DFT results

When LiNaSb2Se4 (Cm) is calculated with PBEsol, the heat of formation is -0.62 eV per atom. We ran PBE on In2AuCuAg4 (Pmm2) and found that its average volume per atom is 18.3 A^3/atom.